* potassium iron arsenide (K₃FeAs₂) (Ibam): r²SCAN+rVV10 conduction-band effective mass 2.50 m_e
* strontium nickel fluoride (SrNiF₅) (P2₁/c): r²SCAN+U elastic stiffness C46 -1.1 GPa
* Ba-Pd-Zn-Ga compound BaPdZn₂Ga (P4/mmm): r²SCAN magnetization 0.035 T, P(E_F) -16 %
* magnesium nickel fluoride (MgNiF₅) (P2₁/c): r²SCAN+U elastic stiffness C11 104 GPa, elastic stiffness C12 70.6 GPa, elastic stiffness C13 31.9 GPa, elastic stiffness C22 170 GPa, elastic stiffness C23 47.5 GPa, elastic stiffness C33 110 GPa
* C₁₀H₁₄N₂O₈P₂Zn₂ (P2₁/c): r²SCAN+rVV10 N 2p electron count per atom (filled states) 3.7, mean energy of the filled nitrogen 2p states measured from the valence band edge -4.33 eV, H 1s electron count per atom (filled states) 0.7, mean energy of the filled hydrogen 1s states measured from the valence band edge -5.22 eV, Zn 3d electron count per atom (filled states) 9.9, mean energy of the filled zinc 3d states measured from the valence band edge -3.86 eV
* ScNb3Fe8 (R3m): r²SCAN principal component of the electric field gradient at the scandium site 0.22 ×10²¹ V/m², EFG asymmetry parameter η at the Sc site 0.00, magnitude of e²qQ/h at the Sc site 1.15 MHz, highest nuclear quadrupole resonance frequency of scandium 0.247 MHz
* Gd2Te3 (Pnma): r²SCAN+rVV10 mean energy of the filled tellurium 5p states measured from the valence band edge -2.43 eV
* MnPt2Au (P4/mmm): r²SCAN Mn 3d contribution to N(E_F) in states per eV per Mn atom 0.16, Pt 5d contribution to N(E_F) in states per eV per Pt atom 0.44, Au 5d contribution to N(E_F) in states per eV per Au atom 0.17
* Al(NO₃)(SeO₄)·7H₂O (P-1): r²SCAN+rVV10 shifted to the HSE06 gap refractive index n (λ → ∞) 1.54, ion-clamped dielectric constant 2.39, refractive index at 589 nm 1.56, long-wavelength birefringence 0.093, Δn(589 nm) 0.098, Abbe no. 61
* AuSbTe2 (R-3m): r²SCAN+rVV10 elastic stiffness C11 102 GPa, elastic stiffness C12 51.3 GPa, elastic stiffness C13 61.2 GPa, elastic stiffness C33 92.5 GPa, elastic stiffness C44 32.7 GPa, elastic stiffness C14 11.2 GPa
* strontium calcium fluoride (Sr₂CaF₇) (C2/m): r²SCAN energy above the convex hull 65 meV atom⁻¹, cohesive energy (E_coh) 4.94 eV atom⁻¹, ρ_calc 4.10 g/cm3
* nickel tin phosphide (Ni₁₀SnP₃) (P-3m1): r²SCAN Ni 3d electron count per atom (filled states) 8.9, nickel 3d band centre (filled states only, Fermi level at zero) -2.31 eV, Sn 5s electron count per atom (filled states) 1.5, tin 5s band centre (filled states only, Fermi level at zero) -9.00 eV, Sn 5p electron count per atom (filled states) 3.1, tin 5p band centre (filled states only, Fermi level at zero) -4.60 eV
* HfVSi₂O₇ (C2): r²SCAN+U m_e* at 18° from a 0.77 m_e, electron effective mass at 18° from c* 0.98 m_e, m_e*[010] 1.0 m_e
* C₁₆H₁₀O₄ (P-1): r²SCAN+rVV10 C 2p electron count per atom (filled states) 2.6, mean energy of the filled carbon 2p states measured from the valence band edge -5.82 eV, H 1s electron count per atom (filled states) 0.7, mean energy of the filled hydrogen 1s states measured from the valence band edge -6.63 eV, O 2p electron count per atom (filled states) 4.3, mean energy of the filled oxygen 2p states measured from the valence band edge -5.88 eV
* Ti3Nb2Co2 (C2/m): r²SCAN free-carrier plasma frequency 2.96 eV, Fermi-surface rms average of v_F 2.96 ×10⁵ m/s, ρλ 17.7 ×10⁻¹⁶ Ω m², minimum unscreened plasma frequency 2.12 eV, maximum Drude plasma frequency 3.45 eV, best-axis ρλ 13.9 ×10⁻¹⁶ Ω m²
* Zr-Ti-Rh compound ZrTi₂Rh (Immm): r²SCAN DOS(E_F) 0.81 per eV per atom